mBEEF gives Be₂Cd₃Se₅ in No. 44 an electron band mass of 0.17 m_0. PBEsol gives MnP-type WP in No. 62 an incompressibility of 243 GPa. r2SCAN predicts that Ga2BN3 in Imm2 (at 5 GPa) has a lowest optical-branch frequency at the BZ center (negative for an imaginary mode) of 184.4 cm⁻¹. OFR2 predicts that GaPd₃ in No. 194 has a DOS within ~0.2 eV of EF of 0.872 states/eV per atom. PBEsol gives K2MgBr2Cl2 in I4/mmm an electron band mass of 0.36 m_0. MGGAC gives Cr₃MoB₄ in No. 6 a DOS within ~0.2 eV of EF of 0.664 states/eV per atom. PBEsol gives Zr₂Sc₂Se₃S₃ in No. 6 a GH of 36.85 GPa, a Hill-averaged Young's modulus of 87.39 GPa, a Poisson's ratio (Hill) of 0.186, a longitudinal sound velocity vl (polycrystalline) of 4.584 km/s, a polycrystalline transverse sound velocity of 2.848 km/s and an elastic-constant Debye temperature TD of 332.9 K. LDA gives CsPbBr3 in P4/mbm (-2% uniaxial strain along [001]) (remark: doubtful: the result may have an error that comes from the set-up or the analysis) an electron band mass of 0.26 m_0. SevenNet-0 (machine-learned potential) predicts that Cu₃RuMg₄ in No. 123 has a formation energy from the elements of -0.08 eV per atom. HSE06 predicts that Sc₃O in No. 182 (biaxially strained by +1% in the (0001) plane) has a theoretical bandgap energy of 0.00 eV. MS-PBEl predicts that ordered BaS₀.₂₅Se₀.₇₅ in No. 166 has a formation energy from the elements of -2.18 eV per atom. PBEsol gives B2 InRh (biaxially strained by +3% in the (001) plane) a DOS within ~0.2 eV of EF of 0.530 states/eV per atom, a mean Fermi speed of 4.234 10⁵ m/s, a total energy per atom referenced to zero strain of 10.90 meV atom⁻¹ and a direction-averaged in-plane stress σip (positive for tension) of 5.154 GPa.